{"compound": "SnSTe", "space_group": "Imma, orthorhombic", "system": "neutral point defect V_Sn (6-fold site), 36-atom cell", "method": "HSE03", "N(E) within ~0.4 eV of EF [states/eV per atom]": 0.110}
{"compound": "Zr2V3Cr", "space_group": "R-3m", "method": "rVV10", "N(E) within ~0.4 eV of EF [states/eV per atom]": 1.398}
{"compound": "MoVTe4", "space_group": "Cm", "method": "DFT-LDA", "N(E) within ~0.2 eV of EF [states/eV per atom]": 0.456}
{"compound": "Ta2NbW3", "space_group": "Cmmm, orthorhombic", "method": "r2SCAN+D3(BJ)", "remark": "doubtful: it includes the strain energy of another functional's geometry", "formation enthalpy [eV per atom]": -0.08}
{"compound": "GaAl4AsSb4", "space_group": "R3m", "system": "Si substituting for Sb (site 3 of 4), 1 in 28", "method": "DFT-LDA", "remark": "doubtful: it includes the strain energy of another functional's geometry", "substitutional energy [eV]": 1.12}
{"compound": "RhGa4Al", "space_group": "I4/mcm, tetragonal", "method": "r2SCAN meta-GGA", "lattice parameter a [Å]": 6.400, "lattice constant c [Å]": 9.633}
{"compound": "Y2Co2Ga", "space_group": "Cmmm", "system": "(100) surface, 3.7 Å film", "method": "DFT (PBEsol)", "N(E) within ~0.2 eV of EF [states/eV per atom]": 0.854, "spin polarization near EF [%]": -8.03, "max. atomic spin moment ms [μ_B]": 0.412}
{"compound": "wurtzite InN", "space_group": "P63mc", "system": "Re substituting for In, 1 in 24", "lab value": "undoped InN (P63mc): band gap 0.7 eV (approximate)", "method": "HSE06 hybrid DFT", "computed largest energy gap near the Fermi level [eV]": 0.623, "max. atomic spin moment ms [μ_B]": 1.473}
{"compound": "La2FeAlO6", "space_group": "I4/m", "system": "(100) surface, 5.4 Å film", "method": "r2SCAN meta-GGA", "remark": "not the ground state; doubtful: the result may have an error that comes from the set-up or the analysis", "max. atomic spin moment ms [μ_B]": 3.838}
{"compound": "Ruddlesden–Popper NaLaTiO4", "system": "point defect S_O (5-fold site), 12.5% S", "method": "HSE06 hybrid DFT", "computed largest energy gap near the Fermi level [eV]": 2.655, "computed occupied-unoccupied gap [eV]": 2.655}
{"compound": "LaPt4Pd", "space_group": "P-6m2, hexagonal", "system": "point defect Li_Pd, 1 in 6", "method": "SevenNet-0 (machine-learned potential)", "substitutional energy [eV]": -0.79}
{"compound": "SmOBr (100) surface", "space_group": "P4/nmm, tetragonal", "system": "3.9 Å film", "method": "r2SCAN meta-GGA", "electron affinity [eV]": 5.65}